Computed values

Task: estimate the hybrid DFT (HSE06) result for near-interfacial O_i defect in an a-ZrO2/a-SiO2 stack (0.6 Å from interface 1 in a-ZrO2, bonded to 2 O for q = +2 and to 2 Si + 1 Zr for q = -2) (remark: one site in one model; shallow levels aren't counted; includes a wider rearrangement of the stack; the defect moves or rebonds away from this site; its depth differs with its charge).
Answer: stable charge state at the VBM of amorphous ZrO2 2 e and stable charge state at the CBM of amorphous ZrO2 -2 e